When the (001) surface plane of tantalum niobium oxide TaNb₂O₆ (P4₂/mnm) (film thickness 17.5 Å) is calculated with PBEsol+DMFT, the theoretical VBM–CBM gap is 0.00 eV.
When Ga₃Al₂N₂Sb₃ (010) (Cm) (film thickness 5.7 Å) is calculated with HSE06, the theoretical VBM–CBM gap is 1.11 eV.